Computed values

* Li4FeGeO6 (#5): HSE06 sizes of the largest moments within atomic spheres (Fe) 3.34 μB